DFT results

Q: What does optB86b-vdW give for a SnSSe/ZrS$_2$ van der Waals bilayer midway between AbC AbC and AbC BcA stacking, upper SnSSe layer with S facing ZrS$_2$, Se facing vacuum and Sn in between (sites lettered from the bottom, anions in capitals, strained to a common lattice) (remark: not checked against measurements; sensitive to the choice of valence shells)?
A: The total energy referenced to the AbC AbC stacking order is 24.48 meV per unit cell and the interlayer spacing d (between the facing atomic planes) is 3.065 Å.

Task: estimate the BEEF-vdW on rev-vdW-DF2 geometries result for an ordered monolayer of the carboxylic acid C19H38O2 (R-COOH → RCOO* + ½ H2, R = octadecyl) on bare (100)-oriented ZrN surface (3.82 molecules per nm², 2 per cell) (remark: not checked against measurements).
Answer: grafting energy per molecule from the vapour onto the ungrafted surface (favourable when negative) -4.08 eV and bare-surface work function Φ$_0$ 2.70 eV